First-principles data

* PdS2 (palladium disulfide) in #194: PET-MAD-S 1.6 (machine-learned potential) (remark: doubtful: it includes the strain energy of another functional's geometry) energy of formation 0.1 eV per atom [expt.: PdS2 (Pbca): formation enthalpy -81.2 kJ/mol (298 K)]